When Y_Ca in gamma-CaSO4 (No. 181) (substituted fraction x = 1/6) is calculated with DFT-HSE06 (remark: doubtful: it includes the strain energy of another functional's geometry), the substitution energy E_sub is 2.16 eV.

We ran DFT-PBEsol on the orthorhombic Fe3Al2B2(110) surface (No. 65) (5.7 Å slab) and found that its net magnetic moment μ is 0.54 μB/atom.